Simulation summary

formula; symmetry; system; theory; remark; result
amorphous InGaZnO4 cooled from the melt at 270 K/ps; -; "O atom (bonded to 2 In, 1 Ga and 1 Zn; 3.92 Å from the defect) at interstitial H (charge +1; as a hydroxyl; nearest metals Zn at 2.4 Å, Zn at 2.5 Å, Ga at 2.6 Å, In at 2.8 Å and Zn at 2.8 Å)"; HSE06 on r2SCAN geometries; "such values missed their lab check; a learned potential made the glass; includes a lasting rearrangement of the glass"; quadrupole coupling C_Q of ¹⁷O 3.24 MHz
SiH3SiH2 adsorbed on Mo(110) already carrying 5.3 Br adatoms per square nanometre; -; in-plane cell area 1.12 nm²; optB88-vdW//rev-vdW-DF2; "the same calculation in rev-vdW-DF2 missed its lab check on clean surfaces; the layer rearranges into a higher form than its reference, and a lower one may exist; an adsorbed state may be short-lived"; "formation energy (against SiH4(g) and H2(g)) -1.50 eV; change in adsorption energy from the clean surface (positive if weaker) 0.59 eV"
Ir(CH2CCH2) adsorbed on Ir(211); -; -; RPBE//rev-vdW-DF2; the same calculation in rev-vdW-DF2 missed its lab check; formation energy (against Ir(s), CH4(g) and H2(g)) 3.12 eV
molecular O2 at an interstitial site in a-In-Ga-O (In:Ga atomic ratio 2:1); -; site next to a void, relaxing at q = 0 to triplet O2 with no O–metal bonds, Fermi level at the CBM, referenced to gas-phase O2; DD-PBE0; "a learned potential made the glass; not checked against measurements, and a related check on crystals missed; without dispersion; one site in one model"; "formation energy (charge 0) 0.99 eV; formation energy (charge -1) 0.23 eV; formation energy (charge -2) 0.23 eV"
first intermediate in the aqueous cleavage of the Si-C bond of Si(NH2)3-CH2SiH3 (a cluster model of SiCN) by acid hydrolysis with H3O⁺; -; "3 further explicit waters, etchant at 1 mol/L, associative path; at this point: adduct"; B3LYP-D4/C-PCM; -; "Si-C distance (bond to the leaving group) 1.877 Å; Si-O distance (new bond) 1.661 Å; angle between the new bond and the bond to the leaving group 117 degrees"
amorphous Al2O3 film surface carrying 7.2 fluorine atoms per nm²; -; ligand transfer F* + SnCl4 → Cl* + SnFCl3, which hands Cl to a top Al atom (originally bonded to 2 O and 2 F), surface area of 1.11 nm² per cell; RPBE//r2SCAN+rVV10; "not checked against measurements; one patch of a glass that a learned potential made; the surface is metastable, as it has a lower form"; "adsorption energy before reaction (negative if bound) 0.72 eV; reaction energy (from the separated reactants to the separated products) 0.59 eV; reaction energy (from the separated reactants to the adsorbed products, before desorption) 0.48 eV; desorption energy of the gaseous product 0.11 eV"
V_O–2H complex near the interface of a-HfO2 on a-InGaZnO4; -; 6.3 angstroms inside the InGaZnO4 (amorphous) from interface 1; HISS; "one site in one model; a nearby site is lower; a lower state of another sort isn't counted; a lower structure may be missing; the passivant doesn't stay bonded at the defect; includes a wider rearrangement of the stack; not checked against measurements"; "binding energy (positive if bound) relative to 2 free H atoms (charge +2 before and after) 6.01 eV; binding energy (positive if bound) relative to 2 free H atoms (Fermi level at the VBM of amorphous InGaZnO4) 11.85 eV; binding energy (positive if bound) relative to 2 free H atoms (Fermi level at mid-gap of amorphous InGaZnO4) 8.30 eV"
hexagonal LuNi4B; P6/mmm; (10-10) single crystal, transport along [-12-10], fully diffuse surface scattering (p = 0); r2SCAN + a Boltzmann size-effect model; "not checked against measurements; its bulk resistivity comes from a calculation that missed its lab check"; "thin-film resistivity at 295 K (5 nm thick) 44.0 μΩ cm; thin-film resistivity at 295 K (10 nm thick) 35.7 μΩ cm; thin-film resistivity at 295 K (20 nm thick) 31.1 μΩ cm"
rutile TiO2; P42/mnm; vacancy of O, charge +1, spin 1/2, about Cs symmetry, nucleus: Ti with 6 O at 1.87 to 2.02 Å, 2.82 Å from the atom with the most spin; HSE06; "hardly checked against measurements for such a metal; the defect's images may have set the spin's place; much of the isotropic part may be the PAW potential's error; its structure isn't quite that of the measured centre; the orbital term is left out, and may be large"; isotropic ⁴⁷Ti hyperfine coupling a 2.64 MHz
amorphous In-Ga-Zn oxide (In:Ga:Zn = 10:1:1); -; "H atom (neighbours In at 1.87 Å (which has 5 O), In at 2.19 Å (5 O); nearest O at 2.41 and 2.63 Å) at interstitial H (charge -1; as H on metal; nearest metals In at 1.9 Å, In at 2.2 Å, In at 2.6 Å, In at 3.2 Å and In at 3.3 Å)"; LAK on r2SCAN geometries; "such values missed their lab check, which had only other elements; a learned potential made the glass; usually not the lowest form at this charge"; "quadrupole coupling C_Q of ²H 0.035 MHz; field-gradient asymmetry η 0.31"
hexagonal BN; P63mc; slip by 1/3[-12-10] on (10-10), interlayer distance across the slip plane: 1.47 Å; HSE06 on r2SCAN geometries; not checked against measurements; unstable stacking fault energy (relaxed only along the normal) 6114 mJ/m²
cubic W; Pm-3n; vacancy-assisted Ru migration, on the W sublattice, in a pair with one W vacancy; optB86b-vdW on r2SCAN geometries; not checked against measurements; "migration barrier (in all three dimensions) 2.96 eV; top of the highest hop in which the guest moves (above the lowest guest-vacancy pair) 2.94 eV; solute-vacancy binding energy (positive if they attract) 0.17 eV"
homogeneous gas-phase protolytic reaction between MoCl5 and N2H4 producing Mo(NH2NH)Cl4 and HCl; -; -; CCSD(T)//ωB97X-D3(BJ); "the same calculation in ωB97M-V missed its lab check on activation energies; its basis overbinds saddles with such heavy atoms, so the barrier is probably too low"; activation enthalpy at 298 K (from separated reactants, doublet path) -38.4 kJ/mol
gas-phase silylation Cu(iPr-amd) + Si2H6 → Cu(SiH3) + SiH3N(C(CH3)(NCH(CH3)2))(CH(CH3)2); -; iPr-amd: N,N'-diisopropylacetamidinate; transition-state theory with Eckart tunneling on PBE0-D3(BJ)//ωB97X-D3(BJ); "not checked against measurements; overstated, as the saddle lies below the reactants"; "log10 of the rate constant in cm³ molecule⁻¹ s⁻¹ (100 °C, high-pressure limit) -9.6; log10 of the rate constant in cm³ molecule⁻¹ s⁻¹ (200 °C, high-pressure limit) -10.5; log10 of the rate constant in cm³ molecule⁻¹ s⁻¹ (300 °C, high-pressure limit) -11.3; log10 of the rate constant in cm³ molecule⁻¹ s⁻¹ (400 °C, high-pressure limit) -11.9"
surface reaction Al(N(CH3)2)(Me-amd)(ads) → Al(Me-amd)(ads) + N(CH3)2(ads) on IrAl(110) (Al/Ir termination); -; Me-amd: N,N'-dimethylacetamidinate; optB88-vdW//rev-vdW-DF2; this method puts whole depositions too far uphill; reaction energy (each species adsorbed separately) 0.51 eV
aqueous half-reaction [MoCl3(OH)(H2O)2] + e⁻ ⇌ [MoCl3(OH)(H2O)2]⁻; -; -; PBE0-D3(BJ)/SMD//B3LYP-D4 with 12 explicit outer waters; the method's mean absolute error on like measurements is 0.19 V; standard reduction potential vs SHE 0.23 V